Computed values

formula, space group, case, functional, remark, result, measured
rutile tin dioxide, -, -, GW (G0W0@PBE), -, computed band gap 1.9 eV, band gap 3.6 eV (bulk)
ScGa2AlN4, P-42m, -, GGA-PBEsol, -, volume 12 Å³/atom, -
ordered AlSe₀.₅S₀.₅, -, "two-dimensional (2D) nanosheet, -2% biaxial strain in its plane", r²SCAN, doubtful, mean electron mass 0.51 m_e, -
Ce2ZnZrO6, Fm-3m, -, LDA+U, -, largest spin moment on one atom 0.973 μB, -